DFT results

1. Ga5As3Te3 (Pmm2), temperature: 300: Boltzmann equation in the hybrid HSE06 average phonon linewidth as a percentage of frequency at room temperature from a BTE calculation at the HSE06 level 0.91 %
2. BaSi4O9 (P321), temperature: 300: Boltzmann equation in the hybrid HSE06 average phonon linewidth as a percentage of frequency at room temperature from a BTE calculation at the HSE06 level 0.83 %, relative coherence contribution to the lattice thermal conductivity at room temperature (BTE, HSE06) 11.04 %
3. In5SnSb3Te (P1), temperature: 300: Boltzmann equation in the hybrid HSE06 average phonon linewidth as a percentage of frequency at room temperature from a BTE calculation at the HSE06 level 1.22 %, relative coherence contribution to the lattice thermal conductivity at room temperature (BTE, HSE06) 1.67 %
4. GdVO4 (I41/amd): Boltzmann equation in the hybrid HSE06 average phonon linewidth as a percentage of frequency at room temperature from a BTE calculation at the HSE06 level 1.91 %
5. Cd4OF6 (P42/nmc, No. 137), temperature: 300: Boltzmann equation in the hybrid HSE06 average phonon linewidth as a percentage of frequency at room temperature from a BTE calculation at the HSE06 level 8.01 %
6. huebnerite MnWO4, temperature: 300: Boltzmann equation in the hybrid HSE06 average phonon linewidth as a percentage of frequency at room temperature from a BTE calculation at the HSE06 level 2.22 %, relative coherence contribution to the lattice thermal conductivity at room temperature (BTE, HSE06) 7.09 %
7. CuBC4N4 (P-43m, No. 215), temperature: 300: Boltzmann equation in the hybrid HSE06 average phonon linewidth as a percentage of frequency at room temperature from a BTE calculation at the HSE06 level 9.50 %
8. GeMoO4 (C2/m, No. 12), temperature: 300: Boltzmann equation in the hybrid HSE06 average phonon linewidth as a percentage of frequency at room temperature from a BTE calculation at the HSE06 level 0.87 %, relative coherence contribution to the lattice thermal conductivity at room temperature (BTE, HSE06) 1.88 %
9. LaCuOS (P4/nmm, No. 129), temperature: 300: Boltzmann equation in the hybrid HSE06 average phonon linewidth as a percentage of frequency at room temperature from a BTE calculation at the HSE06 level 8.24 %
10. Li2EuGeSe4 (I-42m), temperature: 300: Boltzmann equation in the hybrid HSE06 average phonon linewidth as a percentage of frequency at room temperature from a BTE calculation at the HSE06 level 2.48 %, relative coherence contribution to the lattice thermal conductivity at room temperature (BTE, HSE06) 6.16 %
11. SrFeO4 (I41/a, No. 88), temperature: 300: Boltzmann equation in the hybrid HSE06 average phonon linewidth as a percentage of frequency at room temperature from a BTE calculation at the HSE06 level 3.84 %, relative coherence contribution to the lattice thermal conductivity at room temperature (BTE, HSE06) 20.25 %
12. Li3Ni5O10 (P-1, No. 2), temperature: 300: Boltzmann equation in the hybrid HSE06 average phonon linewidth as a percentage of frequency at room temperature from a BTE calculation at the HSE06 level 2.99 %, relative coherence contribution to the lattice thermal conductivity at room temperature (BTE, HSE06) 10.87 %